DFT results

- oxidation of the Ge-Ge bond in the GeH(GeH3)2-GeH3 cluster (a model for germanium) by H2O2 in the presence of HCl in aqueous medium, concerted oxidation pathway, 3 extra explicit waters, 1 mol L⁻¹ pre-associated etchant: ωB97M-V/SMD//B3LYP-D4 (remark: this method missed its lab check; probably too high, as this functional overestimates saddles with a long O-O bond) electronic energy of the transition state relative to the separated reactants (2 Ge-O bonds form, Ge-Ge breaks, O-O breaks and H transfer) 99.7 kJ/mol